First-principles data

PtZn3 (P63/mmc), (10-10) surface by r²SCAN → surface energy per unit area 1.0 J/m²